Relaxed structures from a DFT study of N on Si's site at the C core of the 30° Shockley partial in SiC (F-43m)

They can include metastable forms and reference structures, such as a clean host or a free molecule. Learned potentials proposed many of the starting structures, and made any amorphous part.

The defect in the dipole's cell (C288NSi287, charge -1), relaxed in r2SCAN:
576
Lattice="16.4965 -15.1155 0.7512 15.6266 15.1155 -0.6638 0 0 12.3218" pbc="T T T"
C 9.607 7.225 -0.266
Si 20.341 5.352 -0.171
C 20.322 7.23 -0.179
Si 11.405 7.853 -0.187
Si 22.089 7.875 -0.238
C 11.425 9.748 -0.169
C 16.853 2.196 -0.053
Si 13.268 2.824 -0.086
Si 18.617 2.831 -0.08
C 13.224 4.712 -0.139
C 18.573 4.715 -0.126
Si 15.005 5.34 -0.121
C 14.99 7.228 -0.134
Si 16.773 7.859 -0.134
C 16.782 9.749 -0.112
Si 13.223 10.373 -0.111
Si 18.565 10.385 -0.137
C 18.599 12.282 -0.086
Si 11.635 0.3 0.039
Si 16.932 0.31 0.033
C 13.273 12.263 -0.043
Si 15.078 12.901 -0.03
C 9.923 -0.355 0.114
Si 9.957 -2.238 0.221
Si 20.632 -2.191 0.181
C 22.521 -5.339 0.323
Si 8.23 -4.768 0.348
C 8.228 -2.929 0.333
C 24.322 -2.762 0.334
C 6.455 -5.376 0.438
Si 24.315 -4.685 0.39
Si 4.748 -2.159 0.483
C 4.912 -0.18 0.583
Si 26.152 -2.174 0.65
Si 3.131 0.354 0.682
C 31.697 -0.319 0.832
Si 29.942 0.318 0.889
C 3.25 2.234 0.919
C 26.305 -0.285 0.95
Si 5.077 2.811 1.034
Si 26.525 2.897 1.132
C 5.111 4.705 1.077
C 26.545 4.769 1.164
Si 6.909 5.316 1.206
Si 8.71 7.872 1.247
C 24.753 2.348 1.252
C 10.53 4.704 1.338
Si 22.994 5.394 1.28
C 22.981 7.261 1.284
C 7.371 -0.478 1.395
C 8.805 2.15 1.354
Si 10.574 2.812 1.403
Si 21.272 2.847 1.398
C 15.904 4.712 1.427
C 21.236 4.73 1.36
Si 12.316 5.337 1.386
Si 17.679 5.343 1.414
C 12.308 7.228 1.367
C 17.66 7.227 1.402
Si 14.097 7.856 1.403
Si 19.434 7.86 1.371
C 14.111 9.746 1.428
C 19.432 9.74 1.388
Si 15.901 10.378 1.439
C 23.088 -0.311 1.489
C 14.179 2.196 1.477
C 19.516 2.205 1.464
Si 15.95 2.826 1.475
C 15.948 12.268 1.497
Si 17.745 12.907 1.475
C 12.51 -0.322 1.616
C 17.843 -0.32 1.585
Si 9.001 0.274 1.611
Si 14.269 0.31 1.582
Si 19.599 0.319 1.551
Si 24.729 0.529 1.588
C 14.408 -12.901 1.689
Si 16.196 -12.275 1.668
C 16.235 -10.383 1.732
Si 18.024 -9.761 1.746
Si 16.218 -4.721 1.742
C 16.17 -2.835 1.691
Si 12.596 -2.207 1.703
Si 17.94 -2.205 1.687
Si 12.691 -9.734 1.777
C 12.689 -7.853 1.794
C 18.034 -7.868 1.77
Si 14.464 -7.231 1.766
Si 19.823 -7.248 1.807
C 19.812 -5.353 1.786
C 14.444 -5.346 1.753
Si 10.879 -4.725 1.809
Si 21.599 -4.716 1.833
C 10.841 -2.845 1.771
C 21.557 -2.825 1.766
Si 23.335 -2.16 1.785
C 23.419 -7.887 1.929
Si 9.129 -7.231 1.884
C 9.113 -5.358 1.889
Si 7.355 -2.283 1.864
C 25.222 -5.331 1.967
Si 5.572 -4.737 1.989
C 5.583 -2.859 2.007
Si 27.028 -4.726 2.111
C 27.068 -2.832 2.185
C 2.256 -0.313 2.232
Si 5.825 0.299 2.188
Si 28.889 -2.214 2.256
Si 0.481 0.314 2.301
C 29.035 -0.32 2.407
Si 27.302 0.326 2.498
C 6.002 2.171 2.564
C 27.381 2.228 2.641
Si 25.66 5.392 2.724
Si 7.826 2.752 2.811
Si 23.891 2.949 2.82
C 7.821 4.671 2.783
C 23.877 4.801 2.807
C 9.612 7.231 2.814
Si 22.093 7.875 2.839
C 22.164 2.224 2.938
C 13.223 4.709 2.943
Si 9.611 5.324 2.851
Si 20.343 5.353 2.908
C 14.989 7.226 2.947
C 20.323 7.232 2.899
Si 11.406 7.857 2.894
Si 16.771 7.856 2.948
C 11.423 9.754 2.912
Si 18.561 10.374 2.948
Si 22.224 0.332 3.04
C 11.492 2.186 2.98
C 16.856 2.197 3.026
Si 13.269 2.821 2.999
Si 18.618 2.832 2.999
C 18.574 4.716 2.953
Si 15.004 5.338 2.96
C 16.779 9.743 2.969
Si 13.221 10.375 2.97
C 13.265 12.267 3.039
C 18.602 12.263 2.995
C 15.186 -0.32 3.129
C 20.486 -0.311 3.119
Si 11.59 0.303 3.145
Si 16.941 0.311 3.111
Si 15.069 12.9 3.051
C 17.071 -12.904 3.198
Si 13.534 -12.265 3.248
Si 18.865 -12.275 3.217
C 13.505 -2.838 3.244
Si 15.266 -2.206 3.218
C 9.812 -0.342 3.233
C 13.568 -10.374 3.301
C 18.91 -10.382 3.291
Si 15.35 -9.75 3.281
C 15.355 -7.861 3.304
Si 11.799 -7.23 3.345
Si 17.137 -7.238 3.306
C 11.78 -5.353 3.336
C 17.12 -5.349 3.292
Si 13.547 -4.721 3.293
Si 18.902 -4.724 3.309
C 18.853 -2.835 3.253
Si 9.943 -2.218 3.317
Si 20.628 -2.196 3.267
Si 20.707 -9.768 3.355
C 10.028 -7.858 3.399
C 20.725 -7.869 3.365
Si 22.519 -7.241 3.44
C 22.523 -5.33 3.403
Si 8.216 -4.732 3.445
C 24.332 -2.75 3.41
C 6.453 -5.366 3.514
Si 24.319 -4.678 3.469
C 8.186 -2.828 3.453
Si 4.769 -2.236 3.607
Si 26.182 -2.184 3.727
C 4.941 -0.348 3.717
Si 3.159 0.305 3.803
C 31.674 -0.32 3.907
C 26.421 -0.316 4.04
Si 29.92 0.318 3.974
Si 24.775 0.529 3.953
C 3.268 2.202 3.994
Si 5.08 2.817 4.082
Si 26.539 2.906 4.217
C 5.108 4.714 4.151
C 26.549 4.776 4.246
C 24.782 2.343 4.338
Si 6.91 5.32 4.281
Si 8.71 7.874 4.326
C 8.759 2.128 4.434
C 10.521 4.694 4.419
C 21.233 4.728 4.44
Si 22.992 5.391 4.365
C 12.304 7.223 4.446
C 22.982 7.254 4.362
C 19.512 2.204 4.545
Si 10.555 2.796 4.484
Si 21.267 2.847 4.481
C 15.905 4.71 4.507
Si 12.312 5.33 4.467
Si 17.678 5.34 4.494
C 17.657 7.222 4.483
Si 14.093 7.851 4.484
Si 19.432 7.851 4.453
C 14.106 9.741 4.507
C 19.427 9.727 4.472
Si 15.895 10.371 4.52
C 23.198 -0.273 4.595
Si 19.587 0.318 4.641
C 14.186 2.195 4.557
Si 15.954 2.825 4.555
C 15.934 12.259 4.573
Si 17.724 12.897 4.557
C 12.537 -0.326 4.677
C 17.834 -0.32 4.67
Si 14.284 0.309 4.651
C 14.4 -12.901 4.769
Si 16.188 -12.274 4.751
C 16.232 -10.381 4.813
Si 18.021 -9.755 4.831
Si 14.464 -7.229 4.849
C 14.442 -5.345 4.837
Si 16.217 -4.721 4.825
C 10.857 -2.857 4.838
C 16.168 -2.835 4.775
C 21.574 -2.811 4.846
Si 12.607 -2.211 4.777
Si 17.937 -2.206 4.77
Si 8.932 0.258 4.828
Si 12.694 -9.731 4.859
C 18.034 -7.863 4.853
C 12.689 -7.85 4.878
Si 19.824 -7.241 4.892
C 9.125 -5.386 4.947
C 19.816 -5.345 4.869
Si 10.884 -4.735 4.881
Si 21.605 -4.707 4.915
Si 23.364 -2.141 4.873
C 23.419 -7.884 5.007
Si 9.134 -7.248 4.951
C 25.22 -5.329 5.047
Si 5.574 -4.769 5.085
C 5.579 -2.908 5.125
Si 7.337 -2.302 5.092
Si 27.026 -4.726 5.196
C 27.062 -2.832 5.277
Si 28.881 -2.208 5.343
C 2.196 -0.324 5.303
Si 5.724 0.287 5.348
Si 0.453 0.313 5.374
C 29.009 -0.313 5.506
Si 27.254 0.338 5.596
C 5.964 2.176 5.622
C 7.347 -0.496 5.661
C 27.379 2.233 5.727
Si 25.655 5.393 5.809
Si 7.797 2.756 5.887
Si 23.896 2.908 5.89
C 7.811 4.672 5.859
C 23.879 4.78 5.885
Si 9.605 5.321 5.93
C 9.609 7.229 5.893
Si 22.092 7.854 5.919
C 22.16 2.225 6.014
C 13.223 4.71 6.023
C 18.572 4.711 6.034
Si 15.003 5.337 6.04
Si 20.34 5.345 5.989
C 14.986 7.222 6.027
C 20.32 7.22 5.98
Si 11.404 7.853 5.974
Si 16.767 7.85 6.029
C 11.422 9.748 5.992
C 16.769 9.734 6.05
Si 13.219 10.371 6.05
Si 18.549 10.362 6.029
Si 22.258 0.343 6.103
C 11.501 2.186 6.055
C 16.853 2.195 6.109
Si 13.271 2.825 6.076
Si 18.617 2.829 6.081
C 18.567 12.242 6.075
C 13.265 12.261 6.116
Si 15.066 12.898 6.133
C 15.172 -0.32 6.218
C 20.502 -0.306 6.183
Si 11.663 0.301 6.21
Si 16.933 0.309 6.196
C 17.066 -12.906 6.275
Si 13.531 -12.265 6.333
Si 18.867 -12.285 6.297
C 13.497 -2.834 6.333
C 18.857 -2.835 6.333
Si 15.261 -2.205 6.303
Si 20.632 -2.191 6.343
C 9.974 -0.361 6.285
C 13.568 -10.374 6.383
C 18.91 -10.39 6.368
Si 15.35 -9.751 6.364
Si 20.708 -9.776 6.437
C 15.356 -7.861 6.385
C 20.725 -7.874 6.447
Si 11.794 -7.226 6.43
Si 17.138 -7.239 6.39
C 11.772 -5.346 6.424
C 17.122 -5.349 6.374
Si 13.542 -4.718 6.378
Si 18.904 -4.725 6.392
Si 9.981 -2.25 6.391
C 10.02 -7.848 6.488
Si 22.518 -7.245 6.521
C 22.521 -5.335 6.484
Si 8.248 -4.816 6.519
C 8.274 -2.999 6.511
C 24.322 -2.761 6.495
C 6.464 -5.408 6.591
Si 24.316 -4.683 6.551
Si 4.708 -2.237 6.686
C 4.735 -0.345 6.744
Si 26.152 -2.173 6.811
Si 3.052 0.299 6.898
C 31.671 -0.322 6.988
Si 29.928 0.317 7.048
C 26.306 -0.284 7.11
C 3.242 2.196 7.08
Si 5.066 2.792 7.165
C 5.104 4.695 7.238
Si 26.525 2.897 7.294
C 26.544 4.769 7.327
C 7.36 -0.514 7.385
C 24.752 2.349 7.414
Si 6.904 5.31 7.364
Si 22.994 5.391 7.443
C 22.981 7.256 7.449
Si 8.708 7.869 7.407
C 8.782 2.144 7.491
C 10.524 4.7 7.496
C 21.235 4.727 7.522
Si 12.311 5.332 7.546
C 12.302 7.224 7.527
Si 19.43 7.848 7.531
C 19.427 9.72 7.547
C 14.178 2.194 7.64
C 19.515 2.203 7.626
Si 10.559 2.807 7.554
Si 15.949 2.823 7.637
Si 21.271 2.846 7.56
C 15.902 4.708 7.588
Si 17.676 5.337 7.575
C 17.655 7.218 7.563
Si 14.091 7.85 7.565
C 14.102 9.739 7.588
Si 15.89 10.368 7.601
Si 17.719 12.895 7.647
C 17.844 -0.32 7.748
C 23.088 -0.311 7.651
Si 8.978 0.264 7.734
Si 19.599 0.318 7.713
Si 24.729 0.529 7.75
C 15.926 12.255 7.657
C 14.402 -12.901 7.85
Si 16.191 -12.276 7.834
Si 17.941 -2.206 7.85
C 12.515 -0.322 7.792
Si 14.271 0.309 7.751
C 16.233 -10.384 7.894
Si 18.025 -9.767 7.915
Si 12.691 -9.735 7.939
C 18.034 -7.872 7.935
Si 14.464 -7.231 7.929
C 14.443 -5.346 7.917
Si 16.218 -4.721 7.904
C 10.844 -2.842 7.949
C 16.171 -2.835 7.854
C 21.557 -2.826 7.928
Si 12.598 -2.206 7.873
Si 23.335 -2.161 7.947
C 12.688 -7.853 7.958
Si 19.825 -7.254 7.978
C 19.813 -5.357 7.952
Si 10.877 -4.725 7.979
Si 21.599 -4.718 7.997
Si 7.345 -2.305 7.987
C 23.416 -7.891 8.088
Si 9.129 -7.237 8.056
C 9.115 -5.367 8.071
C 25.22 -5.333 8.128
Si 5.578 -4.779 8.143
C 5.598 -2.938 8.15
Si 27.026 -4.727 8.272
C 27.066 -2.833 8.346
Si 5.765 0.209 8.255
Si 28.886 -2.216 8.418
C 2.159 -0.332 8.416
Si 0.439 0.31 8.473
C 29.031 -0.321 8.57
Si 27.3 0.325 8.661
C 5.995 2.105 8.681
C 27.38 2.227 8.803
C 7.812 4.656 8.937
Si 25.659 5.392 8.89
Si 7.802 2.732 8.954
Si 23.891 2.95 8.983
C 23.876 4.802 8.972
Si 9.602 5.315 9.009
C 9.607 7.225 8.974
Si 22.092 7.874 9.005
C 11.477 2.187 9.137
C 22.164 2.224 9.1
C 13.217 4.705 9.103
C 18.573 4.714 9.114
Si 14.999 5.333 9.121
Si 20.342 5.351 9.07
C 14.983 7.218 9.107
C 20.322 7.229 9.062
Si 16.765 7.847 9.107
Si 11.402 7.853 9.054
C 11.419 9.75 9.074
C 16.768 9.727 9.128
Si 13.217 10.372 9.132
Si 18.547 10.358 9.106
Si 22.224 0.332 9.201
C 16.855 2.196 9.188
Si 13.26 2.818 9.158
Si 18.618 2.831 9.161
C 18.574 12.222 9.151
C 13.26 12.263 9.202
Si 15.063 12.897 9.216
C 15.186 -0.321 9.295
C 20.486 -0.312 9.281
Si 11.558 0.307 9.305
Si 16.941 0.31 9.274
C 17.061 -12.908 9.361
Si 13.533 -12.266 9.411
Si 18.871 -12.304 9.387
Si 15.349 -9.752 9.443
C 13.505 -2.838 9.411
C 18.854 -2.836 9.415
Si 15.266 -2.206 9.382
Si 20.629 -2.197 9.428
C 9.751 -0.324 9.397
C 13.567 -10.375 9.463
C 18.911 -10.403 9.457
Si 20.716 -9.809 9.531
C 15.354 -7.862 9.465
C 20.728 -7.894 9.535
Si 11.798 -7.229 9.51
Si 17.137 -7.239 9.469
C 11.78 -5.352 9.503
C 17.12 -5.35 9.453
Si 13.547 -4.721 9.457
Si 18.902 -4.726 9.472
Si 9.917 -2.2 9.482
C 10.028 -7.858 9.569
Si 22.518 -7.253 9.604
C 22.522 -5.338 9.565
Si 8.2 -4.705 9.616
Si 24.318 -4.683 9.631
C 8.154 -2.779 9.619
C 24.331 -2.753 9.572
C 4.828 -0.491 9.616
C 6.45 -5.373 9.683
Si 4.735 -2.253 9.699
Si 26.181 -2.186 9.889
Si 3.21 0.246 9.941
C 31.658 -0.324 10.084
Si 29.914 0.316 10.144
Si 24.776 0.528 10.115
C 26.421 -0.317 10.204
C 3.273 2.158 10.156
Si 5.1 2.67 10.257
C 5.125 4.631 10.334
Si 26.539 2.904 10.379
C 26.55 4.774 10.408
Si 6.905 5.29 10.444
C 24.782 2.343 10.5
Si 22.992 5.397 10.53
C 22.98 7.263 10.53
Si 8.706 7.864 10.488
C 8.745 2.156 10.596
Si 10.546 2.801 10.642
Si 21.268 2.848 10.643
C 10.518 4.696 10.58
C 21.234 4.731 10.602
Si 12.309 5.33 10.627
C 12.303 7.223 10.607
C 17.657 7.222 10.644
Si 14.093 7.851 10.644
Si 19.432 7.854 10.614
C 19.426 9.729 10.632
C 14.179 2.194 10.716
C 19.512 2.205 10.706
Si 15.95 2.824 10.715
C 15.903 4.709 10.668
Si 17.677 5.34 10.655
C 14.107 9.741 10.668
Si 15.898 10.372 10.677
C 15.94 12.26 10.735
Si 17.737 12.898 10.71
C 12.516 -0.325 10.833
C 17.835 -0.32 10.832
C 23.198 -0.274 10.756
Si 14.272 0.309 10.81
Si 19.588 0.319 10.803
C 14.398 -12.902 10.932
Si 16.188 -12.275 10.912
C 16.169 -2.835 10.936
Si 12.596 -2.21 10.937
Si 17.938 -2.206 10.931
C 16.231 -10.382 10.975
Si 18.021 -9.76 10.989
Si 12.694 -9.732 11.02
C 12.691 -7.851 11.039
C 18.033 -7.867 11.012
Si 14.465 -7.23 11.01
C 19.816 -5.351 11.029
C 14.444 -5.346 10.998
Si 10.878 -4.726 11.042
Si 16.218 -4.721 10.985
C 10.841 -2.847 10.997
C 21.574 -2.813 11.008
Si 23.364 -2.143 11.034
Si 8.851 0.313 11.016
Si 9.129 -7.233 11.115
Si 19.825 -7.25 11.053
C 9.115 -5.363 11.113
Si 21.605 -4.711 11.076
C 23.416 -7.903 11.169
C 25.218 -5.335 11.209
Si 5.566 -4.752 11.243
C 5.545 -2.888 11.264
Si 7.243 -2.176 11.257
Si 27.024 -4.729 11.358
C 27.061 -2.835 11.44
Si 28.881 -2.21 11.507
C 2.226 -0.327 11.467
Si 0.477 0.31 11.531
C 29.009 -0.315 11.675
Si 27.255 0.337 11.762
N 5.905 0.475 11.936
C 5.99 2.011 11.888
C 27.38 2.232 11.889
C 7.152 -0.277 12.015
C 7.805 4.658 12.028
C 23.88 4.781 12.046
Si 25.655 5.395 11.968
Si 7.81 2.738 12.089
Si 23.896 2.909 12.051
Si 9.603 5.316 12.093
C 11.494 2.187 12.215
C 22.161 2.226 12.175
C 20.502 -0.306 12.344
Si 22.258 0.343 12.263
C 17.074 -12.906 12.434
Si 18.877 -12.285 12.441
C 15.169 -0.32 12.374
Si 13.533 -12.266 12.494
C 13.569 -10.375 12.544
C 18.912 -10.39 12.523
Si 15.35 -9.751 12.524
C 15.356 -7.862 12.545
Si 17.138 -7.239 12.547
C 17.122 -5.349 12.533
Si 13.542 -4.718 12.536
Si 18.904 -4.724 12.55
C 13.494 -2.834 12.488
C 18.857 -2.834 12.492
Si 15.259 -2.205 12.46
Si 20.715 -9.795 12.589
C 20.727 -7.886 12.605
C 10.02 -7.845 12.645
Si 11.795 -7.226 12.588
C 11.772 -5.346 12.58
Si 22.518 -7.252 12.679
